Simulation summary

Calculations on Sr3Cu2Zn2As4 (P-3m1) (-1.2% biaxial strain in the (0001) plane) with DFT-PBEsol yield an atomic volume of 21.5 Å3/atom.
Calculations on Sn₃In₂Se₆ (tin indium selenide) (P3̄1m) with DFT (r2SCAN) yield an atomic volume of 27.6 Å3/atom.
With DFT-PBEsol, we obtain for RuWMoO₈ (ruthenium tungsten molybdenum oxide) (Cm) (-0.75% biaxial strain in the (100) plane) an atomic volume of 13.0 Å3/atom.
Calculations on Mn₃CdSe₂Te₂ (R3m) (at 1 GPa) with PET-OMat-S (machine-learned potential) (remark: not the ground state) yield an atomic volume of 29.2 Å3/atom.